compound; space group; system; functional; remark; result
CrFeF₆; R3̄; temperature: 300; Boltzmann equation in r2SCAN+U; without scattering by spins; "average κ_lat (r2SCAN+U, 300 K) 10.5 W/(m·K); r2SCAN+U BTE phonon thermal conductivity κph in the direction of poorest heat conduction at 300 K 8.85 W/(m·K); lattice thermal conductivity anisotropy κ_max/κ_min at 300 K (r2SCAN+U, BTE) 1.56"
NiO2; Fd-3m; temperature: 300; Boltzmann equation in r2SCAN+U; -; "average κ_lat (r2SCAN+U, 300 K) 96.0 W/(m·K); r2SCAN+U BTE phonon thermal conductivity κph in the direction of poorest heat conduction at 300 K 96.03 W/(m·K); lattice thermal conductivity anisotropy κ_max/κ_min at 300 K (r2SCAN+U, BTE) 1.00; average phonon linewidth-to-frequency ratio at 300 K from the Boltzmann transport equation with r2SCAN+U 0.20 %; wave-like tunneling fraction of the lattice thermal conductivity at 300 K from the Boltzmann transport equation with r2SCAN+U 1.00 %"